Simulation summary

At the DFT-r2SCAN level, MnPt11Ge24 in No. 10 shows a shear elastic modulus of 60 GPa and a Young's modulus of elasticity of 156 GPa.
At the DFT-r2SCAN level, Zr4PtGa in No. 124 (remark: the magnetic order is undecided) shows a largest local moment of 0.05 Bohr magnetons, a μ0M of 0.04 T, a Fermi-level spin polarization magnitude of 7 % and an E(lowest non-FM order) − E(FM) of 0.0 meV per magnetic atom.
According to r2SCAN+rVV10, Ta3W2 in No. 139 has a magnetic moment per atom of 0.00 μ_B/atom.
At the DFT-r2SCAN level, Sc5SbTe4 in No. 166 shows a shear elastic modulus of 39 GPa and a Young's modulus of elasticity of 98 GPa.
At the DFT-r2SCAN level, the (110) surface plane of CaRh2Sn in No. 225 shows a specific surface energy of 0.96 J/m2.
At the HSE06 with spin-orbit coupling where it matters, averaged at 300 K, over all directions level, GaGeSe in No. 166 shows a HSE06 mean hole effective mass mh* of 0.28 m₀.
At the DFT-r2SCAN level, Pt3Ru(SO4)4 in P-1 shows a volume per atom of 14.5 Å3/atom.
At the r2SCANh level, Lu8Bi7TeO32 in No. 5 shows an E_f of -2.17 eV atom⁻¹.
According to DFT-r2SCAN, Ta4WGeB2 in I4/mcm has a ρ of 15.00 g/cc, an energy above the convex hull of competing phases of -42 meV atom⁻¹, a cohesion energy of 7.66 eV atom⁻¹ and a D(EF) of 0.22 per eV per atom.
At the r2SCAN+U+rVV10 level, CoAlO3 in No. 11 shows a magnetic moment per atom of 0.00 μ_B/atom.
At the r2SCAN+rVV10 level, GaSn3Bi in No. 11 shows a volume per atom of 27.1 Å3/atom.
At the r2SCAN+rVV10 level, Sn4SbSe7 in No. 8 shows an E_f of -0.39 eV atom⁻¹.
According to DFT-r2SCAN, Ru2FeSi in Fm-3m has an elongation of the equilibrium crystal habit of 1, a Wulff shape flatness of 1, an area-weighted mean surface energy from the Wulff construction of 2.58 J/m2, an energy of formation for a particle 5 nanometres in size of -0.197 eV atom⁻¹ and an equilibrium morphology sphericity of 0.94.
According to DFT-HSE06, RbCuSe4 in No. 19 has a calculated smallest direct gap of 1.84 eV and a calculated band gap including spin-orbit coupling of 1.82 eV.
At the the study of a defect (r2SCAN+rVV10, against HSE06's band edges) level, a Be interstitial defect (Be_{i}) in AgGaTeSe in No. 24 shows a defect formation energy (DFE) with EF at the center of the band gap, under defect-favoring growth conditions of 2.54 eV and an interstitial formation energy at mid-gap (elemental reference) of 1.26 eV.
At the vdW-DF3-opt2 level, Lu(SH)S in No. 36 shows an E_f of -1.35 eV atom⁻¹.